α-cristobalite SiO2(101) with 4.9 single silanols per nm², band of the antisymmetric deformation of CH3 bonded to C (4 modes per cell) at the reacting site after the step O-H* + Ru(EtCp)(dmpd) → O-Ru(dmpd)* + EtCpH (dmpd = 2,4-dimethylpentadienyl), 1.6 nm² cell
functional: PBEsol
remark: such values missed their lab check in r2SCAN+rVV10; the product may have lower forms
harmonic freq. (intensity-weighted avg.): 1406 cm⁻¹